* monoclinic Al$_{4}$AsSb$_{2}$P (Pm), neutral vacant P site, 32-atom supercell, elemental reference states: vdW-DF (remark: doubtful: it includes the strain energy of another functional's geometry) E$_{f}$ 3.46 eV
* nickeline (NiAs) (P63/mmc), (11-20) surface, 7.2 Å film: vdW-DF-C09 DOS within ~0.4 eV of E$_{F}$ 0.631 states/eV per atom
* Cs2PtH3F3 (Fmm2): DFT (r2SCAN) cell volume per atom 19.5 Å^3/atom
* Ta, (110) film, about 9 Å thick: MS2 work function φ 4.90 eV
* L10 FePt(110) surface, 9.5 Å thick film: DFT-PBEsol DOS within ~0.2 eV of E$_{F}$ 0.854 states/eV per atom, highest spin moment of any atom 3.066 Bohr magnetons
* tetragonal ScTaO$_{4}$ (I$\bar{4}$m2): DFT-PBEsol ε(0) 30.5
* cubic NiIn$_{2}$ (Fm$\bar{3}$m), neutral vacant In site, 24-atom host supercell, Ni-rich regime: DFT (r2SCAN) E$_{f}$ 1.76 eV
* rhombohedral In$_{5}$P$_{2}$AsSb$_{2}$(11$\bar{2}$0) surface (R3m), 8.7 Å thick film: PBEsol+D3(BJ) ionization energy 4.81 eV
* CuPt-ordered In$_{2}$AsSb(11$\bar{2}$0) surface, 8.9 Å thick film: DFT-PBEsol ionization energy 4.74 eV
* CdMnCl$_{4}$, nanosheet: hybrid DFT (HSE06) E$_{vac}$ − E$_{CBM}$ 3.40 eV
* trigonal Hf$_{3}$ZrP$_{4}$I$_{4}$ (P3m1): MACE-MPA-0+D3(BJ) (machine-learned potential) bulk modulus 29 GPa
* Ni3Al4 (C2/m), (001) surface, 9.1 Å film: WC DOS within ~0.2 eV of E$_{F}$ 0.568 states/eV per atom